Simulation summary

Sc2NiIn2Sn4 (1 5 1) surface (space group Cmmm, #65), NSP calculation | r2SCAN+rVV10 | γ_surf: 1.10 J/m^2
Sr3Ag3In8 (space group Immm, #71) | r2SCAN | magnetization M: 0.00 μ_B/atom